* near-interface N dangling bond back-bonded to two Ga and one Al for SiO$_{2}$ on polar Al$_{0.25}$Ga$_{0.75}$N faces, interface 2 (SiO$_{2}$ on N-polar Al$_{0.25}$Ga$_{0.75}$N(000$\bar{1}$)), 1.1 Å into the Al$_{0.25}$Ga$_{0.75}$N: DFT (r2SCAN) (remark: one site in one model; the same calculation in HSE06 failed its lab check on Si and SiC) defect transition level (0/-1) above E$_{V}$ of Al$_{0.25}$Ga$_{0.75}$N 1.24 eV
* gaseous MoSCl4, name: tetrachlorosulfidomolybdenum: PBE0-D3(BJ)//ωB97X-D3(BJ) (remark: not checked against measurements) VIE 10.35 eV, adiabatic ionization energy (AIE) including structural rearrangement of the cation 8.90 eV, electron affinity at the fixed neutral geometry 3.79 eV, adiabatic electron affinity (AEA) 4.03 eV, vertical electron detachment energy of the anion 4.15 eV
* second transition state in the aqueous cleavage of the Ge-H bond of Ge(SiH3)F2-H (a cluster model of SiGe) by water, 3 further explicit waters, in pure water, associative path; at this point: Ge-H breaks and H transfer: B3LYP-D4/C-PCM distance between the central Ge and the leaving H 1.868 Å, imaginary-mode frequency ν$_{i}$ (magnitude) 632 cm^-1
* the gas-phase reaction Ag(hfac)(SMe2) → Ag(hfac) + Me2S, hfac: hexafluoroacetylacetonato: a collision-limit estimate on r²SCAN-D4//PBE0-D3(BJ) (remark: not checked against measurements) log10 of an upper bound on the high-pressure rate constant in s⁻¹ at 200 °C 3.5, log10 of an upper bound on the high-pressure rate constant in s⁻¹ at 300 °C 6.1, log10 of an upper bound on the high-pressure rate constant in s⁻¹ at 400 °C 7.9
* the gas-phase dissociative electron attachment e⁻ + SnH(NH2)2 → SnH(NH2) + NH2⁻: PBE0-D3(BJ)//ωB97X-D3(BJ) (remark: not checked against measurements) thermodynamic energy threshold E$_{thr}$ at 0 K 1.05 eV
* gaseous TiCl4(SMe2), name: tetrachloro(dimethyl sulfide)titanium: PBE0-D3(BJ)//ωB97X-D3(BJ) (remark: not checked against measurements) VIE 9.52 eV, IE_ad (cation made up of loosely associated fragments) 8.60 eV, electron affinity at the fixed neutral geometry 2.15 eV, adiabatic electron affinity (AEA) 2.63 eV, vertical electron detachment energy of the anion 2.99 eV
* the aqueous cleavage of the Si-N bond of SiF-NH at a corner of the cage Si4(NH)6, whose other corners bear H (a cluster model of silicon nitride) by OH⁻, 3 further explicit waters, etchant at 1 mol/L, associative path: ωB97M-V/C-PCM//B3LYP-D4 (remark: this method missed its lab check) Gibbs free energy of the product complex relative to the separated reactants at 25 °C -114.3 kJ mol⁻¹
* gaseous SiCl3Br, name: bromotrichlorosilane: CCSD(T)//ωB97X-D3(BJ) (remark: not checked against measurements) adiabatic electron affinity (AEA) 0.81 eV, vertical electron detachment energy of the anion 2.76 eV